Computed values

Q: What does r²SCAN+rVV10 give for SmSI (0001)/Ba3Nb2O8 (01-12), fit 2?
A: The ideal work of separation (W_sep) is 0.213 J m-2, the shortest interatomic distance across the interface is 3.12 Å and the interface dipole barrier is -0.0138 eV.

Q: What does r²SCAN+rVV10 with HSE06 band edges give for Cmc21 Gd3GaO6(110) on Ia-3 Y2O3(110) (remark: 4f levels left out)?
A: The valence band offset Ev(Gd3GaO6) − Ev(Y2O3) is 0.397 eV and the conduction band offset Ec(Gd3GaO6) − Ec(Y2O3) is 0.0451 eV.

Q: What does r²SCAN+rVV10 give for Al (100)/TaRuSb (110), fit 2?
A: The shortest interatomic distance across the interface is 2.54 Å and the interface dipole barrier is 0.504 eV.

Task: estimate the r2SCAN result for CaLa2Bi2 in No. 127.
Answer: shear modulus 31 GPa and Young modulus 77 GPa